Computed values

compound	symmetry	case	method	remark	result
dipolar dissociation (DD) channel e⁻ + IrOI<sub>2</sub> → I⁻ + [IrOI]⁺ + e⁻ (gas phase)	-	-	CCSD(T)//ωB97X-D3(BJ)	not checked against measurements; some of this molecule's thresholds have a large triples correction; a ground state's spin is unsure	thermodynamic threshold energy at 0 K 8.56 eV
decomposition of adsorbed Mo(CO)<sub>2</sub> to adsorbed Mo(CO) and adsorbed CO on the Mo(111) surface	-	-	RPBE//rev-vdW-DF2	the saddle has no imaginary mode on a rigid slab	activation energy (E<sub>a</sub>) relative to the adsorbed reactant state 0.28 eV
elemental silicon	-	B–F defect pair (B<sub>Si</sub>–F<sub>i</sub>), charge 0, C1 but nearly Cs symmetry, local vibrational mode: the 3rd highest of 4	DFT (r2SCAN)	-	Δω<sub>harm</sub> (¹¹B→¹⁰B at defect B) 23.4 1/cm
AlIr	Pm-3m, No. 221	-	DFT (r2SCAN)	not checked against measurements	bulk ballistic conductance per unit area along [110] at room temperature 0.306 ×10¹⁵ S/m²
AlBr<sub>3</sub> adsorbed on Al<sub>3</sub>Sc(111) exposing both Al and Sc atoms	-	-	r2SCAN+rVV10//rev-vdW-DF2	the same calculation in rev-vdW-DF2 missed its lab check on binding energies	free energy of adsorption with harmonic vibrational contributions at 200 °C and 10 Pa -0.83 eV; free energy of adsorption with harmonic vibrational contributions at 300 °C and 10 Pa -0.58 eV; free energy of adsorption with harmonic vibrational contributions at 400 °C and 10 Pa -0.34 eV
bimolecular gas-phase exchange InF3 + SiH2Cl2 → InClF2 + SiH2ClF	-	-	ωB97X-D3(BJ)	-	length of the reacting In–F bond in the first reactant 1.92 Å; Mayer bond order of the first reactant's reacting indium–fluorine bond 0.91; atomic charge of In in the first reactant from Hirshfeld population analysis 0.99 e; r(Si-Cl) for the reacting bond of reactant 2 2.04 Å; Mayer bond order of the reacting Si-Cl bond in the second reactant 1.18; Hirshfeld charge at the Si center of the second reactant 0.35 e
bare TiN(100)	-	ZrCl4 adsorbed, 1.16 nm² cell, gas at 10 Pa	transition-state theory on optB88-vdW//r2SCAN+rVV10	not checked against measurements	log₁₀ of the equilibrium fractional surface coverage of the undissociated molecule at 250 °C, reactions excluded 0.0
layered hexagonal (held flat) GaN with Zn on 16.7% of the cation sites and Hf on 16.7% of the cation sites	-	stress-free, one quasi-random Ga32Zn8Hf8N48 cell	DFT (LDA)	not checked against measurements	a-axis lattice parameter 3.364 Å; lattice constant c 4.637 Å
SiHF* ⟶ SiF* + H* at the Si-terminated (011) facet of IrSi (lattice constants b < a < c)	-	-	harmonic transition-state theory on r2SCAN+rVV10//rev-vdW-DF2	the same calculation in rev-vdW-DF2 missed its lab check on barriers	log10 of the forward rate constant in s⁻¹ at 200 °C 6.3; log10 of the forward rate constant in s⁻¹ at 300 °C 7.4; log10 of the forward rate constant in s⁻¹ at 400 °C 8.2; log10(k<sub>rev</sub>/s⁻¹) at 300 °C, per site at unit coverages 7.8
3C-SiC	F-43m	B on C's site, 3C polytype, charge 0, spin 1/2, about C1 symmetry, nucleus: Si with 3 C at 1.87 to 1.88 Å and 1 B at 2.02 Å, 2.02 Å from the atom with the most spin	hybrid DFT (HSE06)	the isotropic part lacks core polarization	smallest-magnitude principal value of the ²⁹Si hyperfine tensor -18.2 MHz; intermediate-magnitude principal value of the ²⁹Si hyperfine tensor -19.1 MHz; ²⁹Si principal hyperfine coupling constant of largest magnitude -99.7 MHz
rearranged form of amorphous Si3N4 with NH2 and NH, then modified (added HCl: 5.2 per nm²)	-	recoil ejection of NH4 from the surface, kick along the outward normal to the group NH4 as a whole, which has no covalent bonds to the surface and whose N lies 1.01 Å below the highest atom, 1.16 nm² cell at 0 K, one trajectory after a recoil of 5.975 eV	r2SCAN molecular dynamics	a learned potential made the glass	maximum magnitude of the restoring force acting on the outgoing NH<sub>4</sub> 1.14 eV/Å; NH<sub>4</sub> height relative to its initial position at maximum force 1.48 Å; polar ejection angle θ of NH<sub>4</sub> at the moment of escape 11 °; tangential translational energy of the NH<sub>4</sub> fragment as it breaks free of the surface 0.11 eV; E<sub>kin</sub> (rot. + vib.) of the outgoing NH<sub>4</sub> as it escapes the surface 0.05 eV; kinetic energy of the substrate when the NH<sub>4</sub> group clears the surface 0.11 eV
α-cristobalite SiO2(101) with 4.9 single silanols per nm²	-	F atom (in F5W; bonded to W; accepting an H bond from O; one of 5 alike) of the adsorbed product of the step O-H* + WF6 → O-WF5* + HF, coverage 0.61 per nm²	HSE06 ΔSCF on r2SCAN+rVV10 geometries	not checked against measurements; the product may have lower forms; less sure, as electrons probably drifted into a level that the hole pulls down	F 1s BE shift (reference: F attached to W in WF<sub>6</sub> vapor) -1.26 eV
amorphous ternary oxide containing gallium and zinc in a mole ratio of 1 to 1	-	O atom (bonded to 2 Ga and 2 Zn at 1.84 to 2.18 Å), quenched, defect-free, sample ID 2	r2SCAN with semicore states	such values missed their lab check; a learned potential made the glass	¹⁷O NMR quadrupolar coupling parameter C_Q 3.40 MHz
6.25 cat.% Sn-doped tetragonal Hf<sub>0.5</sub>Zr<sub>0.5</sub>O<sub>2</sub> (P42/nmc) with 3.12% uncompensated O vacancies per O site	-	cell and ions relaxed to zero stress, single Hf<sub>15</sub>Zr<sub>15</sub>Sn<sub>2</sub>O<sub>62</sub> SQS cell	DFT (PBEsol)	not checked against measurements	one third of the trace of the optical dielectric tensor 5.55
elemental ruthenium	P6<sub>3</sub>/mmc, No. 194	S substituting for Ru at an ⟨a⟩-type edge dislocation on the prismatic plane, 1/3⟨11-20⟩(1-100) slip system, line direction ξ = [0001], 1 defect per 8.5 Å of line length	RPBE on PBEsol geometries	the same calculation in r2SCAN missed its lab check in other metals	defect–dislocation binding energy, positive for attraction 2.59 eV
gaseous AsMe	-	-	PBE0-D3(BJ)	-	As-C bond distance, center to ligand 1.961 Å; IAO net atomic charge on the central arsenic atom 0.15 e; Bader partial charge on the As centre 0.28 e
the gas-phase dissociation Ru(OMe)⁻ → Ru⁻ + OCH3	-	-	ωB97M-V//ωB97X-D3(BJ)	not checked against measurements; unsure, as CCSD(T) disagrees; a ground state's spin is unsure; an atom's spin-orbit lowering may be too small	reaction energy for dissociation at 0 K 2.76 eV
hydrogenated amorphous carbon (a-C:H) with 36% H (modelled as C96H54)	-	one N2 molecule, at one cell's lowest site, centred 2.67 Å from the nearest atom of the undisturbed glass, closest contact N to H 2.53 Å	rev-vdW-DF2 on r2SCAN+rVV10 geometries	not checked against measurements; the glass is a bond-switching model; for the intact gas, which may also react with the glass	E<sub>sol</sub> (vs. free gas, < 0 if bound) -0.29 eV
gaseous SiHI2CH3	-	-	ωB97X-D3(BJ)	-	dipole moment μ 1.86 D
CaPdCd	Pnma	r2SCAN structure, axes b < a < c	PBEsol + Boltzmann transport with a constant mean free path	not checked against measurements	transverse ordinary magnetoresistance Δρ/ρ<sub>0</sub> (three-axis mean, B × mean free path = 100 T·nm) 3.4 %; transverse ordinary magnetoresistance Δρ/ρ<sub>0</sub> (three-axis mean, B × mean free path = 1000 T·nm) 63 %; orbital Δρ/ρ (B ∥ I, three-axis average, Bℓ = 100 T nm) 1.8 %; orbital Δρ/ρ (B ∥ I, three-axis average, Bℓ = 1000 T nm) 26 %
r-TiO<sub>2</sub> (rutile phase)	-	(101)-oriented film, in-plane lattice fixed to that of WO<sub>2</sub>, space group P1, axes as in undistorted rutile	r2SCAN+rVV10	not checked against measurements	cell length a 4.656 Å; lattice constant b 4.887 Å; lattice parameter c 2.919 Å; volume per formula unit 33.17 Å³; maximum absolute deviation of the lattice angles α, β, γ from 90° 2.9 °
La-doped m-Hf<sub>0.5</sub>Zr<sub>0.5</sub>O<sub>2</sub> (P21/c), 12.5 cat% La, with 3.12% compensating O vacancies	-	cell and ions relaxed to zero stress, single Hf<sub>14</sub>Zr<sub>14</sub>La<sub>4</sub>O<sub>62</sub> SQS cell	DFT (r2SCAN)	not checked against measurements	shortest edge length of the pseudo-cubic unit cell 5.214 Å; median of the three pseudocubic lattice parameters 5.258 Å; longest pseudocubic lattice constant 5.366 Å
indium gallium zinc oxide	P2/m, No. 10	Ga–Zn defect pair (Ga<sub>Zn</sub>–Zn<sub>Ga</sub>), 0 charge state, Ga and Zn arranged in ordered rows	DFT (r2SCAN)	-	net atomic charge from Bader analysis for one O atom 2.8 Å from the center of the defect -1.31 e; Ga Bader charge averaged over 2 atoms located 2.8 Å from the center of the defect 1.92 e; Zn Bader charge averaged over 2 atoms located 2.8 Å from the center of the defect 1.33 e; O Bader charge averaged over 2 atoms located 3.4 Å from the center of the defect -1.29 e; net atomic charge from Bader analysis for one O atom 3.5 Å from the center of the defect -1.30 e; net atomic charge from Bader analysis for one Ga atom 3.7 Å from the center of the defect 1.94 e
V_O with 2 added H near the a-Al<sub>2</sub>O<sub>3</sub>/a-SiO<sub>2</sub> interface	-	at a depth of 2.1 Å in amorphous Al<sub>2</sub>O<sub>3</sub> from interface 1	hybrid DFT (HSE06)	one site in one model; the passivant doesn't stay bonded at the defect; an unsure charge correction; this method missed its lab check	thermodynamic transition level ε(+4/+2) relative to the valence band maximum of amorphous Al<sub>2</sub>O<sub>3</sub> 2.12 eV